Task: estimate the HSE06-D3(BJ)//r2SCAN+rVV10 result for the reaction O-H* + Hf(NMe2)4 → O-Hf(NMe2)3* + HNMe2 (Hf(NMe2)4 = tetrakis(dimethylamido)hafnium) at a full inhibitor layer of chlorotrimethylsilane (bound by SiMe3Cl + H* → SiC3H9* + HCl; 2.5 per nm²) on a-HfO$_{2}$ slab with 6.7 surface OH per nm² (1.19 nm² cell) (remark: not checked against measurements; a surface atom is drawn up, over an unknown barrier; from a constrained structure, not a true saddle; one patch of a glass that a learned potential made; the true top may be higher).
Answer: energy of the transition state with respect to the separated reactants 0.57 eV, E$_{a}$ from the adsorbed state 1.60 eV and inhibitor-induced shift in transition-state energy (inhibited minus uninhibited surface, each at its best site) 2.62 eV

Q: What does r2SCAN+rVV10 give for the reaction O-H* + Zr(NMe2)4 → O-Zr(NMe2)3* + HNMe2 (Zr(NMe2)4 = tetrakis(dimethylamido)zirconium) at a full inhibitor layer of (dimethylamino)trimethylsilane (bound by SiMe3(NMe2) + H* → SiC3H9* + C2H7N; 2.8 per nm²), less one molecule per cell, on amorphous SiO2 with 4.1 OH per nm² (1.45 nm² cell) (remark: not checked against measurements; from a constrained structure, not a true saddle; one patch of a glass that a learned potential made; the slab has a lower form)?
A: The energy of the transition state with respect to the separated reactants is -0.61 eV and the E$_{a}$ from the adsorbed state is 0.16 eV.

Task: estimate the optB88-vdW//r2SCAN+rVV10 result for the reaction Mo(NMe2)4 → C8H23MoN4* + H* (by C-H scission; Mo(NMe2)4 = tetrakis(dimethylamido)molybdenum) at a full inhibitor layer of aniline (bound by aniline → C6H6N* + ½ H2; 2.0 per nm²) on pristine W(110) (1.48 nm² cell) (remark: not checked against measurements; an unconfirmed saddle).
Answer: energy of the transition state with respect to the separated reactants -0.38 eV, E$_{a}$ from the adsorbed state 0.69 eV and inhibitor-induced shift in transition-state energy (inhibited minus uninhibited surface, each at its best site) 3.26 eV

Task: estimate the ωB97M-V//r2SCAN+rVV10 result for the reaction O-H* + HfCl4 → O-HfCl3* + HCl at a full inhibitor layer of (dimethylamino)trimethylsilane (bound by SiMe3(NMe2) + H* → SiC3H9* + C2H7N; 2.0 per nm²), less one molecule per cell, on OH/NH-covered β-Si$_{3}$N$_{4}$(0001), with 6.0 OH nm⁻² and 6.0 NH nm⁻² (1.50 nm² cell) (remark: not checked against measurements; from a constrained structure, not a true saddle; the slab has a lower form).
Answer: energy of the transition state with respect to the separated reactants -0.37 eV, E$_{a}$ from the adsorbed state 1.56 eV and inhibitor-induced shift in transition-state energy (inhibited minus uninhibited surface, each at its best site) -0.35 eV

Task: estimate the rev-vdW-DF2//r2SCAN+rVV10 result for the reaction [S]* + Ru(tmm)(CO)3 → [S]Ru(tmm)(CO)2* + CO (Ru(tmm)(CO)3 = tricarbonyl(trimethylenemethane)ruthenium) at a full inhibitor layer of benzenethiol (bound by PhSH → C6H5* + S* + ½ H2; 1.9 per nm²) on bare Ru(0001) (1.57 nm² cell) (remark: not checked against measurements; an unconfirmed saddle).
Answer: energy of the transition state with respect to the separated reactants 1.01 eV and E$_{a}$ from the adsorbed state 1.54 eV

Q: What does optB88-vdW//r2SCAN+rVV10 give for the reaction Hf(OtBu)4 → C16H35HfO4* + H* (by C-H scission; Hf(OtBu)4 = tetrakis(tert-butoxo)hafnium) at a full inhibitor layer of ethanol (bound by EtOH → C2H5O* + ½ H2; 4.7 per nm²) on bare Cu(111) (1.48 nm² cell) (remark: not checked against measurements; an unconfirmed saddle; the inhibitors move aside, over an unknown barrier)?
A: The energy of the transition state with respect to the separated reactants is 0.72 eV, the E$_{a}$ from the adsorbed state is 1.96 eV and the inhibitor-induced shift in transition-state energy (inhibited minus uninhibited surface, each at its best site) is 0.57 eV.

Task: estimate the optB88-vdW//r2SCAN+rVV10 result for the reaction Si3H8 → SiH(SiH3)2* + H* on amorphous Al2O3 with 7.2 OH per nm² (1.11 nm² cell) (remark: r2SCAN+rVV10 missed its lab check on barriers; a higher saddle may lie on the way; one patch of a glass that a learned potential made; the slab has a lower form).
Answer: energy of the transition state with respect to the separated reactants 0.62 eV

Task: estimate the optB88-vdW//r2SCAN+rVV10 result for the reaction MoF6 → MoF5* + F* at a full inhibitor layer of acetylacetone (enol) (bound by Hacac → C5H7O2* + ½ H2; 3.4 per nm²), less one molecule per cell, on bare TiN(100) (1.78 nm² cell) (remark: not checked against measurements; its electronic state is in doubt; other bonds change too).
Answer: energy of the transition state with respect to the separated reactants -3.54 eV, E$_{a}$ from the adsorbed state 0.15 eV and inhibitor-induced shift in transition-state energy (inhibited minus uninhibited surface, each at its best site) 0.42 eV